DFT results

When an O atom (bonded to 1 In and 2 Ga; 3.50 Å from the defect) at an O vacancy holding one H (charge -1; as H on metal; the missing O was bonded to 2 In and 1 Ga; nearest metals In at 1.6 Å, Ga at 1.8 Å, In at 2.5 Å, Ga at 3.1 Å and Ga at 3.3 Å) in a-InGaO (In:Ga = 1:2) is calculated with r2SCAN (remark: not checked against measurements; a learned potential made the glass; metals trap two of the electrons, and in HSE06 such forms are almost never as stable as charge +1; without the cell's charged background, about 0.2 eV higher per unit of positive charge; with the core hole its sign may differ), the initial-state O 1s binding-energy shift (relative to its element's mean in the defect-free film) is -0.57 eV and the initial-state O 1s binding-energy shift (relative to the same atom without the defect) is -0.34 eV.
We ran PBEsol ΔSCF on r2SCAN+rVV10 geometries on a C atom (bonded to 3 H and C; one of 3 alike) of intact adsorbed GaEt3 on clean AlN(10-10) (coverage = 1.08/nm2) (remark: not checked against measurements; at best metastable, as a reacted form is lower) and found that its core-level C 1s binding-energy shift (relative to C bonded to 3 H and C in gaseous GaEt3) is -0.24 eV.
When a Zn atom (neighbours O at 1.99, 2.02 and 2.04 Å; H at 1.58 Å; nearest metal Zn at 2.80 Å; 1.58 Å from the defect) at interstitial H (charge -1; as H on metal; nearest metals Zn at 1.6 Å, Zn at 1.8 Å, Ga at 3.2 Å, Ga at 3.4 Å and Zn at 3.5 Å) in a-GaZnO (Ga:Zn = 1:2) is calculated with r2SCAN (remark: not checked against measurements; a learned potential made the glass; usually not the lowest form at this charge; includes a lasting rearrangement of the glass; without the cell's charged background, about 0.2 eV higher per unit of positive charge; with the core hole its sign may differ), the initial-state Zn 1s binding-energy shift (relative to its element's mean in the defect-free film) is 0.20 eV and the initial-state Zn 1s binding-energy shift (relative to the same atom without the defect) is -0.72 eV.
When a vacancy on the Si site near the interface of the Hf0.5Zr0.5O2/SiO2 layers on Si(001) (7.2 Å into the silicon beneath its SiO2-covered top (001) surface (interface 1), position bonded to 4 Si) is calculated with HISS (remark: one site in one model; shallow levels aren't counted; a nearby site is lower; a lower state of another sort isn't counted; the defect moves or rebonds away from this site), the stable charge with the Fermi level at the VBM of Si is 1 e and the stable charge with the Fermi level at the CBM of Si is -2 e.
When N substituting for O near the a-Al2O3/a-InGa3Zn2O8 interface (at a depth of 0.2 Å in amorphous InGa3Zn2O8 from interface 1, with 1 Al, 1 Ga and 1 Zn nearest neighbors) is calculated with TASK (remark: one site in one model; not converged with the cell's size; the same calculation in HSE06 missed its lab check), the effective correlation energy U (charge 0) is 1.00 eV.
We ran PBEsol ΔSCF on r2SCAN+rVV10 geometries on a C atom (bonded to F and 2 C, and to Ta of the surface) of intact adsorbed hexafluorobutadiene on bare cubic TaN(100), distorted (coverage 0.65 per nm²) (remark: its lab check passed, but had no case like this; the thin slab distorts; the surface is metastable, as it has a lower form; the slab is probably too thin, so it may be 0.4 eV off; at best metastable, as a reacted form is lower) and found that its core-level C 1s binding energy (from the Fermi level, calibrated to one measured line) is 286.89 eV.
When H* on Co/Si-terminated CoSi(100) bearing 15.4 H* per nm² (slab area 1.56 × 10⁻¹⁴ cm² per cell) is calculated with RPBE//rev-vdW-DF2 (remark: the same calculation in rev-vdW-DF2 missed its lab check on clean surfaces; the clean surface's cell may differ in width), the change in adsorption energy from the clean surface (positive if weaker) is 0.26 eV.
When an Ge atom occupying an Cu site in amorphous Cu50Ta50 (site-averaged) is calculated with r2SCAN (remark: not checked against measurements; a learned potential made the glass; only 1 site gave a value; sites were chosen for an easy hop of the host's atom), the binding energy to a neighbouring Cu vacancy (positive if they attract) is 0.17 eV and the barrier to hop into a neighbouring Cu vacancy is 1.57 eV.
We ran HISS on In substituting for Si near the a-SiO2/a-InGaZnO4 interface (0.3 Å deep in the a-SiO2 layer measured from interface 2, bonded to 4 O) (remark: one site in one model; the same calculation in HSE06 missed its lab check) and found that its transition level above valence band of amorphous InGaZnO4 (0/-1) is 1.33 eV.
We ran r2SCAN ΔSCF on r2SCAN+rVV10 geometries on an O atom (in C2H6InO3; bonded to 2 O) of the adsorbed product of the step O-InMe2* + O3 → O-InMe(CH2-OOOH)* (earlier: InMe3 binds at O-H and loses Me as CH4) on hydroxylated bixbyite In2O3(111) surface with 3.4 bridging OH groups per nm² (coverage = 0.56/nm2) (remark: its lab check passed, but had no case like this; the product may have lower forms; less sure, as electrons probably drifted into a level that the hole pulls down) and found that its core-level O 1s binding energy (from the vacuum level of the adsorbate-free surface, calibrated to one measured line) is 539.09 eV, its core-level O 1s binding-energy shift (relative to the substrate's own line) is 5.22 eV and its final-state (screening) part of the O 1s shift (relative to the substrate's own line) is 0.49 eV.
When the scandium–vacancy complex (Sc_Si–V_C) in 4H-SiC (4H polytype, charge -2, spin 1/2, on the hexagonal site of C and the quasi-cubic site of Si, about Cs symmetry, nucleus: Si with 4 C at 1.87 to 1.89 Å, 5.83 Å from the atom with the most spin, mean of 2 alike) is calculated with DD-PBE0 on HSE06 geometries (remark: rough, as it's sensitive to the k-mesh; the isotropic part lacks core polarization), the isotropic ²⁹Si hyperfine coupling a is -10.2 MHz and the axial ²⁹Si hyperfine coupling b (A∥ = a + 2b) is -0.38 MHz.
When gaseous WO3 (name: tungsten trioxide) is calculated with r2SCAN-D4//ωB97X-D3(BJ), the adiabatic electron affinity is 3.39 eV.